DFT results

With r²SCAN+U+rVV10, we obtain for Zn2MnSnO6 (Imma) a formation energy from the elements of -1.81 eV atom⁻¹.
With r2SCAN, we obtain for Na3MoN3 (100) (Cmc2_1, orthorhombic) a specific surface energy of 0.69 J/m².
Calculations on SiSe3 (C2/m, monoclinic) with r²SCAN+rVV10 yield a formation energy from the elements of -0.31 eV atom⁻¹.
Calculations on InTiN2 (P3) with r2SCAN yield a formation energy from the elements of -0.91 eV atom⁻¹.
Calculations on Cu3FeGaRh3O9 (P3m1, trigonal) with r²SCAN+U+rVV10 yield a volume per atom of 11.3 Å³ per atom.
With PET-MAD, harmonic, on a structure that the potential relaxed and DFT didn't, we obtain for Au4S (P-43m) a wavenumber of the lowest-lying q = 0 optical phonon computed with an ML potential (negative for an unstable mode) of -13 cm⁻¹, a highest Γ-point phonon frequency without LO-TO splitting (machine-learning potential) of 325 cm⁻¹, a lowest cell-doubling zone-boundary phonon frequency (MLIP, imaginary modes shown as negative) of -8 cm⁻¹, a largest imaginary phonon frequency from a machine-learning potential (given as negative, 0 if none) of -13 cm⁻¹ and a highest phonon frequency from a machine-learned interatomic potential of 336 cm⁻¹.
With r²SCAN+U, we obtain for TiNb2O4 (C2/m, monoclinic) a volumetric mass density of 5.88 g/cc, an energy above the convex hull of competing phases of 47 meV atom⁻¹ and a DOS(EF) of 0.16 per eV per atom.
Calculations on HfRu2Te6 (Pm, monoclinic) with r²SCAN+rVV10 yield a net magnetic moment μ of 0.00 μB/atom.
With r²SCAN+U, we obtain for Nb2VO5 (Cc) a volume per atom of 11.7 Å³ per atom.
With r²SCAN+U, we obtain for Ni2ZrO4 (P1) a volume per atom of 10.8 Å³ per atom.
With r²SCAN+rVV10, we obtain for CuHg3AlO5 (Pc) a max. atomic moment of 0.59 μ_B, a spontaneous magnetization of 0.00 T and a FM stabilisation energy against the most favourable competing order of -27 meV per magnetic atom.
Calculations on CeAgCl6 (P2_1/c, monoclinic) with r²SCAN+U yield a volumetric mass density of 3.37 g/cc and an energy above the convex hull of competing phases of 68 meV atom⁻¹.
With r2SCAN, we obtain for the (100) facet of AlBO3 (aluminum orthoborate) (C2/c, monoclinic) a VBM depth below vacuum of 7.16 eV.
Calculations on SrTiF6 (R-3) with r2SCAN yield a volumetric mass density of 3.05 g/cc, an energy above the convex hull of competing phases of 13 meV atom⁻¹ and a cohesive energy per atom of 5.38 eV atom⁻¹.
With r²SCAN+rVV10, we obtain for VSe5 (C2) a volumetric mass density of 5.02 g/cc, an energy above the convex hull of competing phases of 101 meV atom⁻¹ and a cohesive energy per atom of 3.41 eV atom⁻¹.
With r²SCAN+U, we obtain for NiAl2TiO6 (R3, rhombohedral) a volume per atom of 9.3 Å³ per atom.